DFT results

PtPdSi₂ (space group No. 26), (010) surface, 6.0 Å thick layer by DFT (PBEsol) → ⟨d_NN⟩ 2.372 Å, separation of the film's two opposite outermost atomic planes 4.702 Å, minimum nearest-neighbour distance 2.340 Å
hcp Hf (space group P63/mmc), (10-10) surface, 5.5 Å film by DFT (PBEsol) → ⟨d_NN⟩ 2.959 Å, separation of the film's two opposite outermost atomic planes 3.338 Å, minimum nearest-neighbour distance 2.959 Å
ordered Ta₀.₅Nb₀.₅C (space group No. 187), (112̄0) surface, 7.4 Å thick layer by DFT (PBEsol) → ⟨d_NN⟩ 2.071 Å, separation of the film's two opposite outermost atomic planes 5.964 Å, minimum nearest-neighbour distance 2.014 Å
Fe3Ni2, (001) film, about 13 Å thick ({100} on the underlying tetragonal axes), with Co for the outermost Ni by DFT (PBEsol) → ⟨d_NN⟩ 2.404 Å, thickness excluding van der Waals radii 11.70 Å, d_NN between a substituted site and the rest of the film 2.370 Å
Si₃CGe₂ (space group No. 119), (100) surface, 9.1 Å thick layer by DFT (PBEsol) → ⟨d_NN⟩ 2.146 Å, separation of the film's two opposite outermost atomic planes 8.570 Å, minimum nearest-neighbour distance 1.852 Å
MgNiO₂ (space group No. 166), (112̄0) surface, 7.4 Å thick layer by DFT (PBEsol) → ⟨d_NN⟩ 1.999 Å, separation of the film's two opposite outermost atomic planes 5.824 Å, minimum nearest-neighbour distance 1.928 Å
ordered Ga₀.₇₅Al₀.₂₅Sb (space group No. 156), (112̄0) surface, 6.5 Å thick layer by DFT (PBEsol) → ⟨d_NN⟩ 2.636 Å, separation of the film's two opposite outermost atomic planes 4.836 Å, minimum nearest-neighbour distance 2.616 Å
MgZnPI (space group No. 156), (112̄0) surface, 8.5 Å thick layer by DFT (PBEsol) → ⟨d_NN⟩ 2.405 Å, separation of the film's two opposite outermost atomic planes 7.162 Å, minimum nearest-neighbour distance 2.179 Å
TiNbC₂ (space group No. 166), (112̄0) surface, 4.6 Å thick layer by DFT (PBEsol) → ⟨d_NN⟩ 2.132 Å, separation of the film's two opposite outermost atomic planes 3.102 Å, minimum nearest-neighbour distance 2.072 Å
Ta₂Mo₂AsP₃ (space group No. 8), (010) surface, 8.3 Å thick layer by DFT (PBEsol) → ⟨d_NN⟩ 2.441 Å, separation of the film's two opposite outermost atomic planes 7.119 Å, minimum nearest-neighbour distance 2.362 Å
wurtzite cadmium sulphide, (101̄0) surface, 3.6 Å thick layer by DFT (PBEsol) → ⟨d_NN⟩ 2.438 Å, separation of the film's two opposite outermost atomic planes 1.712 Å, minimum nearest-neighbour distance 2.438 Å
α-Sr₂CrO₄ (space group No. 139), (001) surface, 18.8 Å thick layer by DFT (PBEsol) → ⟨d_NN⟩ 2.081 Å, separation of the film's two opposite outermost atomic planes 16.43 Å, minimum nearest-neighbour distance 1.876 Å